Calculations on Ba2SrTi3O9 in Amm2, No. 38 with PBEsol yield a directional harmonic mean hole mass ⟨1/mh*⟩⁻¹ of 1.144 m₀.

With PBE, we obtain for BeZnSi2P4 in I-4, No. 82 (at 4 gigapascals) a directional harmonic mean hole mass ⟨1/mh*⟩⁻¹ of 0.297 m₀.

Calculations on tetragonal perovskite KNbO3 (-2.25% [110] uniaxial strain, lateral dimensions fixed) with WC (remark: doubtful) yield a directional harmonic mean hole mass ⟨1/mh*⟩⁻¹ of 1.429 m₀.

With GLLB-SC, we obtain for GeSi2O6 in C2, No. 5 (remark: doubtful) a directional harmonic mean hole mass ⟨1/mh*⟩⁻¹ of 3.802 m₀.

Calculations on Pb2HfZrO6 in R3m, No. 160 (ε_[11-20] = +0.5%, uniaxial) with PBEsol (remark: doubtful) yield a directional harmonic mean hole mass ⟨1/mh*⟩⁻¹ of 0.827 m₀.

With PBEsol, we obtain for Y3BiO4Se2 in Amm2, No. 38 ((010) in-plane biaxial strain of -1%) a directional harmonic mean hole mass ⟨1/mh*⟩⁻¹ of 0.593 m₀, a ΔE vs. the undeformed cell of 2.141 meV/atom and a half-trace of the in-plane stress tensor (compression negative) of -1.853 GPa.

With PBE, we obtain for Ba2TiSi2O8 in P4bm, No. 100 ((001) in-plane biaxial strain of +3%) a directional harmonic mean hole mass ⟨1/mh*⟩⁻¹ of 2.651 m₀, a ΔE vs. the undeformed cell of 17.61 meV/atom and a half-trace of the in-plane stress tensor (compression negative) of 6.240 GPa.

With PBE, we obtain for InGa3Al2N6 in Cm, No. 8 ((001) in-plane biaxial strain of +1%, no out-of-plane cell relaxation) a directional harmonic mean hole mass ⟨1/mh*⟩⁻¹ of 0.561 m₀, a ΔE vs. the undeformed cell of 2.754 meV/atom and a half-trace of the in-plane stress tensor (compression negative) of 3.765 GPa.